First-principles data

Task: estimate the PET-OMAD-S (machine-learned potential) result for NbO$_6$Sr$_2$Ti (P4/mmm, #123) (+4.5% (001) biaxial strain).
Answer: E(ε) − E(0) 54.27 meV per atom and average of the two in-plane principal stresses (tension taken as positive) 14.23 GPa

Task: estimate the DFT (PBE) result for C$_2$Hf$_4$N$_3$Zr (Imm2, #44) (+0.5% (001) biaxial strain).
Answer: first-shell Zr bond distance (max.) 2.375 Å and out-of-plane strain normal to (001) -0.274 %

Q: What does DFT (PBEsol) give for SiGe (Imm2) (-0.75% biaxial strain in the (100) plane)?
A: The lattice parameter a is 3.954 Å, the lattice constant b is 11.69 Å, the unit-cell edge length c is 5.507 Å, the theoretical density is 3.944 g/cc, the average distance from each atom to its closest neighbor is 2.367 Å and the shortest Ge–neighbor distance in the first coordination shell is 2.393 Å.

Q: What does DFT (PBE) give for Al$_2$Ru (I4/mmm, #139) (ε = +2% along [100], all other strain components zero)?
A: The E(ε) − E(0) is 4.713 meV per atom and the longitudinal stress in uniaxial tension (+) or compression (−) is 5.409 GPa.

Q: What does DFT (PBE) give for AlCuO$_2$ (R3m, #160) (lattice fixed to that of CuGaO$_2$)?
A: The density of states within about 0.2 eV of the Fermi energy is 0.296 states/eV per atom and the ⟨v$_F$⟩ is 1.671 10⁵ m/s.

Q: What does DFT (PBE) give for AlAsBiP (P3m1, #156)?
A: The density of states within about 0.2 eV of the Fermi energy is 0.125 states/eV per atom.

Task: estimate the rSCAN result for MnNbP$_2$ (P-3m1, #164) (at 3 GPa).
Answer: net spin moment 0.58 μB/atom

Task: estimate the HSEsol result for a two-dimensional (2D) nanosheet of Ge$_5$S$_3$Se$_3$Sn.
Answer: calculated E$_g$ (direct) 1.635 eV